We ran r2SCAN on C15 HfNi2 and found that its formation enthalpy is -0.46 eV/atom. We ran r²SCAN+rVV10 on a random substitutional alloy of In3.5Ga3.5Te10 in R32, no. 155 and found that its formation enthalpy is -0.40 eV/atom. We ran r2SCAN on a random substitutional alloy of Al0.5Y0.5B2 in P6/mmm, no. 191 (remark: The cell didn't keep the structure that is given, since its atoms moved up to 0.9 Å from their sites, so its values are those of a distorted form) and found that its formation enthalpy is -0.28 eV/atom. We ran r²SCAN+rVV10 on SrCaIrAl in R3m, no. 160 and found that its formation enthalpy is -0.46 eV/atom. When a random substitutional alloy of ZnO0.964Se0.036 in P63mc, no. 186 is calculated with r2SCAN, the formation enthalpy is -1.59 eV/atom. When a random substitutional alloy of V1.75Ru0.25O5 in Pmmn, no. 59 is calculated with r²SCAN+rVV10, the formation enthalpy is -2.28 eV/atom. When tetragonal MnFeAs in P4/nmm, no. 129 is calculated with r2SCAN, the formation enthalpy is -0.29 eV/atom. When a random alloy of Sr0.7Ca1.3CuO3 in Immm is calculated with r2SCAN, the formation enthalpy is -2.37 eV/atom. We ran r2SCAN on a random substitutional alloy of Te0.938Se0.062O3 in R-3c, no. 167 and found that its formation enthalpy is -0.88 eV/atom. When BaRu6O12 in P4/n is calculated with r2SCAN, the formation enthalpy is -1.37 eV/atom. When a random substitutional alloy of IrAs1.5Sb1.5 in Im-3, no. 204 is calculated with r2SCAN, the formation enthalpy is -0.39 eV/atom. We ran r2SCAN on a random substitutional alloy of CaAg0.5Pt0.5Sb in Pnma, no. 62 and found that its formation enthalpy is -0.90 eV/atom. We ran r2SCAN on rhombohedral LaGaO3 in R-3c, no. 167 and found that its formation enthalpy is -2.96 eV/atom. We ran r2SCAN on Pa3Rh3Sb4 in I-43d, no. 220 and found that its formation enthalpy is -0.94 eV/atom. When a random alloy of BeTe0.369Se0.631 in F-43m is calculated with r2SCAN, the formation enthalpy is -0.73 eV/atom. When a random substitutional alloy of AgAlTe1.5S0.5 in I-42d, no. 122 is calculated with r²SCAN+rVV10, the formation enthalpy is -0.50 eV/atom. When Sr2P in R-3m, no. 166 is calculated with r²SCAN+rVV10, the formation enthalpy is -1.01 eV/atom. When a random alloy of Y1.792In0.208O3 in Ia-3 is calculated with r2SCAN, the formation enthalpy is -3.65 eV/atom. We ran r2SCAN on a random substitutional alloy of Ag1.25Cu0.75ZnSiS4 in Pc, no. 7 and found that its formation enthalpy is -0.63 eV/atom. When KMo2O2Cl6 in C2/m is calculated with r²SCAN+U+rVV10, the formation enthalpy is -1.54 eV/atom. We ran r²SCAN+rVV10 on MgMnSb2S4Br2 in C2/m, no. 12 and found that its formation enthalpy is -0.92 eV/atom. We ran r²SCAN+rVV10 on a random substitutional alloy of Cd0.875Pb0.125S in P63mc, no. 186 (remark: The cell didn't keep the structure that is given, since its atoms moved up to 1.0 Å from their sites, so its values are those of a distorted form) and found that its formation enthalpy is -0.73 eV/atom. We ran r2SCAN on MnGa in R-3m, no. 166 and found that its formation enthalpy is -0.17 eV/atom. We ran r2SCAN on a random substitutional alloy of Ti2Al0.5In0.5C in P63/mmc, no. 194 and found that its formation enthalpy is -0.79 eV/atom. We ran r2SCAN on γ-Ge3N4 and found that its formation enthalpy is -0.06 eV/atom. In experiments on Ge3N4 (phase not stated), the formation enthalpy is -65.3 kJ/mol (298 K). We ran r²SCAN+rVV10 on hexagonal Ge2Sb2Te5 in P-3m1, no. 164 and found that its formation enthalpy is -0.07 eV/atom. As measured, it has a formation enthalpy of -96.16 kJ/mol (layered tetradymite-like, 298 K, silver-saturated, extrapolated from 455-505 K, EMF of galvanic cells). When Sr3Lu2O6 in I4/mmm, no. 139 is calculated with r2SCAN, the formation enthalpy is -3.27 eV/atom. When HfSe in P-6m2, no. 187 is calculated with r2SCAN, the formation enthalpy is -1.33 eV/atom. We ran r2SCAN on a random substitutional alloy of Ba3V1.3Nb0.7O8 in R-3m, no. 166 and found that its formation enthalpy is -3.15 eV/atom. When Ti5VC6 in C2/m, no. 12 is calculated with r2SCAN, the formation enthalpy is -0.91 eV/atom. When a random substitutional alloy of BaSi0.75Ge0.25O3 in P212121, no. 19 is calculated with r2SCAN, the formation enthalpy is -3.04 eV/atom. We ran r²SCAN+U on a random substitutional alloy of V0.65Ti0.35O2 in Pnma, no. 62 and found that its formation enthalpy is -2.69 eV/atom.